When a Zr atom (in C9H17N2Zr; bonded to 2 N and 5 C, and to 2 O of the surface) of the adsorbed product of the step ZrCp(NMe2)3 → Zr(C5H5)(NMe2)2* + NMe2* on pristine wurtzite ZnO(10-10) (coverage = 0.75/nm2) is calculated with r2SCAN ΔSCF on r2SCAN+rVV10 geometries (remark: its lab check passed, but had no case like this; its calibration, in a metal, may not carry over; the product may have lower forms; less sure for a transition metal in a compound), the core-level Zr 3d5/2 binding energy (from the vacuum level of the adsorbate-free surface, calibrated to one measured line) is 186.99 eV.

We ran PBEsol ΔSCF on r2SCAN+rVV10 geometries on a surface Zr atom (bonded to 6 O, and to F of the adsorbate; 1.2 Å below the adsorbate-free surface's top heavy atom) beside intact adsorbed SF6 on bare monoclinic ZrO2(-111) (coverage 0.75 per nm²) (remark: its lab check passed, but had no case like this; its calibration, in a metal, may not carry over; less sure for a transition metal in a compound) and found that its core-level Zr 3d5/2 binding energy (from the vacuum level of the adsorbate-free surface, calibrated to one measured line) is 186.60 eV.

We ran r2SCAN ΔSCF on r2SCAN+rVV10 geometries on a Zr atom (bonded to 4 N, and to O of the surface) of intact adsorbed Zr(NEtMe)4 on dried a-SiO2 with strained, exposed Si atoms and 1.4 free OH groups per nm² (coverage = 0.69/nm2) (remark: its lab check passed, but had no case like this; one small patch, and a learned potential made the glass; the surface is metastable, as it has a lower form; its calibration, in a metal, may not carry over; at best metastable, as a reacted form is lower; less sure for a transition metal in a compound) and found that its core-level Zr 3d5/2 binding energy (from the vacuum level of the adsorbate-free surface, calibrated to one measured line) is 186.18 eV.

We ran r2SCAN ΔSCF on r2SCAN+rVV10 geometries on a Zr atom (in Cl3Zr; bonded to 3 Cl, and to 3 O of the surface) of reacted ZrCl4 (split into Cl3Zr (on In and O) and Cl (on In)) on clean In2O3(111) (bixbyite, space group Ia-3) (coverage = 0.56/nm2) (remark: its lab check passed, but had no case like this; its calibration, in a metal, may not carry over; other products may be lower; less sure for a transition metal in a compound) and found that its core-level Zr 3d5/2 binding energy (from the vacuum level of the adsorbate-free surface, calibrated to one measured line) is 187.42 eV.